| formula | symmetry | case | method | result |
|---|---|---|---|---|
| ZrMnS₃(001) surface | P2₁/m | 14.4 Å slab | LDA | density of states within about 0.2 eV of the Fermi level 0.226 states/eV per atom; spin polarisation near the Fermi level 25.34 %; largest spin moment on one atom 4.191 μB |
| WV | - | (100)-oriented film, about 8 Å thick, with titanium in place of the outermost vanadium | r²SCAN | calculated band gap 0.00 eV |